Calculated properties

HSE06 ΔSCF on r²SCAN+rVV10 geometries run on (101) face of alpha-cristobalite SiO2 carrying 4.9 hydroxyls per square nanometre as single silanols, surface O atom (bonded to H and Si, and to Ga of the adsorbate; donating an H bond to O; 0.1 Å below the adsorbate-free surface's top heavy atom) beside the adsorbed product of the step O-GaEt2* + H2O → O-GaEt(OH)* + C2H6 (earlier: GaEt3 binds at O-H and loses Et as C2H6), at a coverage of 0.61/nm² (remark: its lab check passed, but had no case like this; the product may have lower forms) finished: O 1s XPS binding energy referred to the vacuum level of the surface before adsorption and calibrated to a single measured peak = 539.50 eV, ΔEB(O 1s) relative to the substrate line = 1.55 eV